First-principles data

Calculations on oxygen hopping between interstitial positions in platinum (#225) (under 1 bar of O2, as if the solution stayed dilute and no compound formed) with RPBE + harmonic transition-state theory on rescaled r2SCAN geometries and vibrations (remark: the same calculation in r2SCAN missed its lab check on diffusivities; run without spin, though r2SCAN would give the crystal moments) yield a log10 permeability in atoms/(m·s) at 100 °C of -25.7, a log10 permeability in atoms/(m·s) at 400 °C of -6.1 and a log10 permeability in atoms/(m·s) at 800 °C of 3.1.